First-principles data

According to PBEsol on rescaled r²SCAN geometries, a freestanding 0.59-nm-thick (001)-oriented thin film of niobium arsenide (NbAs) [I4₁md] (4-atomic-layer asymmetric slab, ordered Cl adsorption on the Nb-terminated top side at 8.3 × 10¹⁴ atoms/cm², 300 K, conduction along the low-conductance in-plane <100> axis) (remark: not checked against measurements) has a conductance per unit width in the ballistic limit (Fermi energy shifted by -0.2 eV) of 3.14 G₀/nm, a conductance per unit width in the ballistic limit (Fermi energy shifted by -0.1 eV) of 2.39 G₀/nm, a conductance per unit width in the ballistic limit (Fermi energy shifted by +0.1 eV) of 2.31 G₀/nm and a conductance per unit width in the ballistic limit (Fermi energy shifted by +0.2 eV) of 2.24 G₀/nm.

According to r²SCAN+rVV10, a freestanding (101)-oriented Hf₀.₅Zr₀.₅O₂ thin film 7 cation layers thick, cut from the ferroelectric orthorhombic Pca2_1 phase (spontaneous polarization along c, Hf/Zr/Hf/Zr plane sequence, bare slab) (remark: not checked against measurements) has a cation-plane spacing d(1–2), numbered inwards from the face at the positive end of the polarisation of 1.360 angstrom, a cation-plane spacing d(2–3), numbered inwards from the face at the positive end of the polarisation of 2.043 angstrom, a cation-plane spacing d(3–4), numbered inwards from the face at the positive end of the polarisation of 1.732 angstrom, a cation-plane spacing d(4–5), numbered inwards from the face at the positive end of the polarisation of 1.877 angstrom, a cation-plane spacing d(5–6), numbered inwards from the face at the positive end of the polarisation of 1.928 angstrom and a cation-plane spacing d(6–7), numbered inwards from the face at the positive end of the polarisation of 1.604 angstrom.

According to hybrid DFT (HSE06), substitutional Mg on the Ga site neighboring F in an interstitial position (Mg_Ga–Fᵢ) in gallium nitride (GaN) (most stable configuration of each charge state) (remark: not checked against measurements) has a lowest eigenvalue of the elastic dipole tensor in charge state 0 (positive for lattice expansion) of 11.8 eV, a P2 (q = 0), elastic dipole tensor eigenvalue with P1 ≤ P2 ≤ P3 (positive for expansion) of 13.3 eV and a largest principal value of the elastic dipole tensor in charge state 0 (positive for lattice expansion) of 21.4 eV.

According to ωB97M-V//r²SCAN+rVV10, the reaction In(Me2amd)2* + F* + H(Me2amd)(g) → In(Me2amd)3* + HF(g) (Me2amd = N,N'-dimethylacetamidinate) at a top In atom (originally bonded to 3 O and 3 F) on F-covered bixbyite In₂O₃(111) with 3.4 F atoms per nm² (A = 1.78 nm² per surface cell) (remark: not checked against measurements; a state may be metastable) has a ΔE_uptake of the ligand of 1.83 eV.